First-principles data

- one adsorbed Ti atom on an Ir(110) substrate: PBEsol minimum adatom–Ir distance at the TS of the lowest-barrier hop 2.34 Å, saddle-point height over the outermost atom of the clean surface, lowest-energy hopping path 1.19 Å, net Bader charge at the saddle point of the lowest-energy hopping path 1.29 e, magnitude of the Hirshfeld atomic spin population N↑ − N↓ of the adatom at the easiest hop's saddle point 0.00 μB